Calculated properties

Within PET-OMat-S (machine-learned potential), CaLuNi2As2 [#164] is found to have a bulk modulus of 87 GPa.